Simulation summary

Within SevenNet-0+D3(BJ) (machine-learned potential), BiSb3SSeTe4 in Cm, monoclinic is found to have a bulk modulus of 38 GPa.
wurtzite cadmium selenide (+2% biaxial strain in the (10-10) plane, other dimensions held) was studied in r²SCAN, where its energy relative to the unstrained cell equals 7.934 meV/atom and its mean in-plane stress, positive in tension equals 2.106 GPa.
When ZnS (F-43m) is measured, the band gap is 3.6 eV (sphalerite, at Γ). sphalerite (zinc sulphide) was studied in DD-RSH-CAM, where its calculated band gap equals 4.0 eV.
Within mBEEF, BaBO3 in P1, triclinic (remark: doubtful) is found to have a hole mass (harmonic mean over directions) of 3.857 m_e.